DFT results

Formula, Symmetry, System, Method, Calculated energy band gap [eV]
cobalt(III) chloride, R-3, -, hybrid DFT (HSE06), 3.4
SrZrSe3, Pnma, +1% uniaxial strain along [001], HSE12s, 0.9
Mn6FeGaC2, Fm-3m, -, DFT-PBEsol, 0.0
ordered YAs0.5Sb0.5, P-6m2, -, hybrid DFT (HSE06), 0.0